r²SCAN gives the Mg_Ti substitutional defect at the (113) twin boundary in C54-type TiSi₂ (in place of one titanium atom 3.5 Å off the boundary plane, one impurity atom per 0.72 nm², indexed with a < b < c) (remark: not checked against measurements) a segregation energy from substitutional solution in the TiSi₂ bulk (negative when the solute is bound) of -0.24 eV.